Calculated properties

G₀W₀@r2SCAN gives Hf3TiO8 (space group I-42m) a minimum vertical gap from one-shot GW before the excitonic correction of 5.80 eV.
G₀W₀@r2SCAN gives RbScF4 (space group Cmcm) a minimum vertical gap from one-shot GW before the excitonic correction of 11.51 eV.
G₀W₀@r2SCAN gives PbPo (space group Fm-3m) a minimum vertical gap from one-shot GW before the excitonic correction of 0.71 eV.
G₀W₀@r2SCAN gives Hf3GeO8 (space group I-42m) a minimum vertical gap from one-shot GW before the excitonic correction of 7.15 eV.
G₀W₀@r2SCAN gives Na3Ti2Si2O8(PO4) (space group Cc) a minimum vertical gap from one-shot GW before the excitonic correction of 5.86 eV.